Simulation summary

Crystal, Space group, Theory, Result
ZnFe2V3O11, "P-1, no. 2", r²SCAN+U, electron density of states mass 17 m_e; effective density of conduction states at 300 K 1.8e+21 per cm³; distance to the next conduction band of its spin 0.10 eV; hole mass 21 m_e; hole density of states mass 13 m_e; effective density of valence states at 300 K 1.2e+21 per cm³
K2NpSnO6, "Fm-3m, no. 225", r²SCAN+U, energy above hull 20 meV/atom; density 6.23 g/cm³
AgRhS2, "P63/mmc, no. 194", DFT-r2SCAN, formation energy -0.47 eV/atom
CaPb2(BO3)2, "C2/m, no. 12", DFT-r2SCAN, electron effective mass 0.49 m_e